First-principles data

| crystal | symmetry | method | result |
|---|---|---|---|
| C13H16F3NO | P-1 | r2SCAN+rVV10 | me* at 13° from the (100) plane normal 3.3 m0; me* at 2° from b 7.4 m0 |
| Rb₃V₂Cl₂F₅ | No. 139 | r2SCAN+U | electron effective mass in the ab plane 1.7 m0; effective mass of electrons along the crystallographic c axis 8.9 m0 |
| NaBaZr2F11 | I41/a | DFT (r2SCAN) | electron effective mass in the ab plane 35 m0 |
| MgSe₂ | No. 12 | r2SCAN+rVV10 | effective electron mass at 10° to the [101̄] direction 0.047 m0; effective electron mass at 5° to the [101] direction 0.25 m0; effective electron mass in the b direction 0.44 m0 |
| Co₂(CO₃)Cl₂ | No. 11 | r2SCAN+U+rVV10 | effective electron mass in the b direction 14 m0 |
| Cs₃Mn₂SnBr₉ | No. 164 | r2SCAN+U+rVV10 | electron effective mass in the ab plane 0.34 m0; effective mass of electrons along the crystallographic c axis 0.51 m0 |
| GaCrF₅ | No. 71 | r2SCAN+U | electron effective mass along [100] 1.5 m0; effective electron mass in the b direction 1.5 m0; effective mass of electrons along the crystallographic c axis 1.6 m0 |
| TlAg₂YBr₆ | No. 146 | r2SCAN+rVV10 | electron effective mass in the ab plane 0.62 m0; effective mass of electrons along the crystallographic c axis 0.57 m0 |
| N₂O | No. 62 | r2SCAN+rVV10 | effective mass of electrons along the crystallographic c axis 1.4 m0; effective electron mass in the b direction 2.0 m0; electron effective mass along [100] 4.5 m0 |
| Rb4La3CeSe8 | R-3m | r2SCAN+rVV10 | electron effective mass in the ab plane 11 m0; effective mass of electrons along the crystallographic c axis 44 m0 |
| BaNd₂Mo₄O₁₆ | No. 15 | DFT (r2SCAN) | electron effective mass in a direction tilted 4 degrees from the a axis 6.4 m0; effective electron mass in the b direction 22 m0; effective electron mass at 4° to the ab-plane normal 36 m0 |
| K₇CaY₂B₁₅O₃₀ | No. 155 | DFT (r2SCAN) | electron effective mass in the ab plane 0.66 m0; effective mass of electrons along the crystallographic c axis 0.64 m0 |